First-principles data

Zn_Al near the a-Al2O3/a-InGa3Zn2O8 interface, 4-coordinated site (all O) in amorphous Al2O3, 2.0 Å away from interface 2
functional: TASK
remark: one site in one model; one charge is only metastable; involves a charge at which the stack's own anions bond to each other; not converged with the cell's size; the same calculation in HSE06 missed its lab check
trap energy ET − EV for the +1/0 transition, with respect to the a-InGa3Zn2O8 valence band: 0.22 eV

V_O with 2 N substituting for 2 adjacent O, near the amorphous HfO2/amorphous InGa3Zn2O8 interface, in the amorphous HfO2, 0.2 Å away from interface 1
functional: r2SCAN
remark: one site in one model; one charge is only metastable; the glass itself may hold the carrier; a nearby site is lower; a lower state of another sort isn't counted; includes a wider rearrangement of the stack; the same calculation in HSE06 missed its lab check
trap energy ET − EV for the +6/+5 transition, with respect to the a-InGa3Zn2O8 valence band: 0.12 eV